Calculated properties

- Be-doped rock-salt MgO (4 Be replacing Mg in 16 formula units), one quasi-random cell, (001) film clamped to the lattice of TiN, space group P1, pseudocubic axes a ≤ b, single domain at 0 K and fixed strain: r2SCAN+rVV10 with PBEsol's Born charges and ε∞ (remark: this method missed its lab check; r2SCAN+rVV10 misses the rise in permittivity seen in real (Be,Mg)O films) ⟨εs⟩ 10.0, out-of-plane static dielectric constant 8.90, static dielectric constant along a 10.3, static dielectric tensor component εbb 10.7, total (ionic + electronic) dielectric constant in the c direction 8.93
- reaction PtOBr₂(g) + e⁻ → PtOBr⁺(g) + Br⁻(g) + e⁻: ωB97M-V//ωB97X-D3(BJ) (remark: not checked against measurements; a ground state's spin is unsure) Eth (thermochemical, 0 K) 8.60 eV
- C₂H₂* → 2 CH* on Ru(0001): RPBE//rev-vdW-DF2 ETS − EIS, with the adsorbed reactant as initial state 0.79 eV, transition-state energy relative to the gas-phase reactant -1.64 eV
- ZnCl/Ir(111): optB88-vdW//rev-vdW-DF2 (remark: the same calculation in rev-vdW-DF2 missed its lab check) E_f [reference phases: Zn(s), HCl(g), H₂(g)] -1.82 eV
- amorphous TiO₂ with 4.1 OH per 100 Å² of surface, reaction O-[C4H12NSi]* + MoO2Cl2 → O-MoOCl2(O[C4H12NSi])* at a full inhibitor layer of bis(dimethylamino)dimethylsilane (bound by SiMe2(NMe2)2 + H* → SiC4H12N* + C2H7N; 2.0 per nm²), less one molecule per cell,, lateral cell area 1.46 nm², under 10 Pa of gas: transition-state theory on rev-vdW-DF2//r2SCAN+rVV10 (remark: not checked against measurements; one patch of a glass that a learned potential made; with estimated vibrations) log10 of the first-order rate constant for reaction of the adsorbed species, in s⁻¹, at 400 °C 4.9
- GeF⁺ formation from gas-phase GeFCl (e⁻ + GeFCl → GeF⁺ + Cl + 2e⁻): CCSD(T)//ωB97X-D3(BJ) (remark: not checked against measurements) Eth (thermochemical, 0 K) 11.68 eV
- S-substituted Σ5 (310)[001] STGB (Ru site) of CsCl-type RuAl, solute coverage 1.18 atoms/nm²: r2SCAN + Landauer transport (remark: this method missed its lab check on pure metals' clean boundaries; may not be converged) excess specific resistance relative to the clean boundary -0.25 fΩ m², RA 2.14 fΩ m², mean reflection coefficient for electrons 73.7 %, specific Landauer conductance (per unit area) 0.3443 ×10¹⁵ S/m²
- non-crystalline In–Ga–Zn oxide with [In]:[Ga]:[Zn] = 2:1:1, nearest metal to an H on metal at interstitial H (charge -1): LAK on r2SCAN geometries (remark: such values missed their lab check, which had only other elements; a learned potential made the glass; some sites include a lasting rearrangement of the glass; most sites probably have a lower form) average magnitude of C_Q = e²qQ/h for ¹¹⁵In over 10 sites where the species is In 242 MHz, minimum magnitude of the ¹¹⁵In quadrupolar coupling constant C_Q over 10 In sites 149 MHz, ¹¹⁵In quadrupole coupling e²qQ/h (C_Q), largest magnitude among 10 sites occupied by In 396 MHz, SD (1σ) of abs(C_Q) for ¹¹⁵In over 10 In sites 72 MHz, size of the quadrupole coupling C_Q of ¹¹⁵In (mean over the 3 sites where it's bonded to 4 O and 1 H) 253 MHz, size of the quadrupole coupling C_Q of ¹¹⁵In (mean over the 6 sites where it's bonded to 5 O and 1 H) 245 MHz
- ZrC in Fm-3m, H trapped at a vacancy of C: r2SCAN+rVV10 on rescaled r2SCAN geometries (remark: not checked against measurements) log10 of the vacancy-to-host-atom ratio at which half of the hydrogen is trapped at 100 °C -24.8, log10 of the vacancy-to-host-atom ratio at which half of the hydrogen is trapped at 400 °C -13.7, log10 of the vacancy-to-host-atom ratio at which half of the hydrogen is trapped at 800 °C -8.6
- wurtzite GaN in P6₃mc, Ti at an interstitial site, charge +3, spin 1/2, about Cs symmetry, nucleus: Ga with 4 N at 1.91 to 2.01 Å, 2.81 Å from the atom with the most spin: PBEsol on HSE06 geometries ⁶⁹Ga quadrupole coupling constant 24.1 MHz, spin-up minus spin-down electron count in the atom's Voronoi cell 0.010 electrons
- TiN(111), with a full layer of O in the places of the next N, and H on one O in three, F atom (bonded to Ti of the surface) of reacted ClF3 (split into Cl (on Ti), 2 × F (on Ti) and HF (with H from the slab, with no bond to the surface)), coverage 1.08 per nm²: r2SCAN ΔSCF on r2SCAN+rVV10 geometries (remark: not checked against measurements; an idealized termination; other products may be lower) core-level shift (CLS) of F 1s, after addition of the surface's pre-adsorption work function, with respect to the mean over the distinct F atoms bound to Cl in the free ClF₃ molecule -5.84 eV, initial-state part of the F 1s shift (relative to F bonded to Cl in gaseous ClF3, the mean over its unlike such atoms, after adding the adsorbate-free surface's work function) -3.38 eV, final-state (screening) part of the F 1s shift (relative to F bonded to Cl in gaseous ClF3, the mean over its unlike such atoms, after adding the adsorbate-free surface's work function) -2.46 eV
- 4H-SiC, Ni at an interstitial site, 4H polytype, charge +1, spin 1/2, about Cs symmetry, nucleus: Si with 4 C at 1.85 to 1.89 Å, 3.79 Å from the atom with the most spin, mean of 2 alike: PBEsol on HSE06 geometries spin-up minus spin-down electron count in the atom's Voronoi cell 0.010 electrons